DFT results

Within PBEsol, Sr2As in I4/mmm, no. 139 is found to have a rise of the phonon-limited resistivity with temperature at 300 K of 0.34 % per K.

ThRu2Si2 in I4/mmm, no. 139 was studied in PBEsol, where its rise of the phonon-limited resistivity with temperature at 300 K equals 0.37 % per K.

Within PBEsol, La2GeSe in P4/mmm is found to have a rise of the phonon-limited resistivity with temperature at 300 K of 0.35 % per K.

YPdGa2 in Cmcm, no. 63 was studied in PBEsol, where its rise of the phonon-limited resistivity with temperature at 300 K equals 0.35 % per K.

Y2CuGa3 in P3m1, no. 156 was studied in PBEsol, where its rise of the phonon-limited resistivity with temperature at 300 K equals 0.36 % per K.

KRuP in P4/nmm, no. 129 was studied in PBEsol, where its rise of the phonon-limited resistivity with temperature at 300 K equals 0.39 % per K.

YSn2 in Cmcm, no. 63 was studied in PBEsol, where its rise of the phonon-limited resistivity with temperature at 300 K equals 0.35 % per K.

BaCuSn2 in Cmcm, no. 63 was studied in PBEsol, where its rise of the phonon-limited resistivity with temperature at 300 K equals 0.34 % per K.

YbPd2Ge2 in I4/mmm, no. 139 was studied in PBEsol, where its rise of the phonon-limited resistivity with temperature at 300 K equals 0.35 % per K.

LaCuGe2 in Cmcm was studied in PBEsol, where its rise of the phonon-limited resistivity with temperature at 300 K equals 0.35 % per K.

LaRhSi in P213 was studied in PBEsol, where its rise of the phonon-limited resistivity with temperature at 300 K equals 0.35 % per K.

CeHf3N4 in R-3m, no. 166 was studied in PBEsol, where its rise of the phonon-limited resistivity with temperature at 300 K equals 0.43 % per K.

B2 YAl was studied in PBEsol, where its rise of the phonon-limited resistivity with temperature at 300 K equals 0.36 % per K.

Ti2SbP in P63/mmc was studied in PBEsol, where its rise of the phonon-limited resistivity with temperature at 300 K equals 0.40 % per K.

Within PBEsol, EuGe2-type SrGe2 is found to have a rise of the phonon-limited resistivity with temperature at 300 K of 0.36 % per K.

Within PBEsol, AgTaS2 in P6_3/mmc, no. 194 is found to have a rise of the phonon-limited resistivity with temperature at 300 K of 0.34 % per K.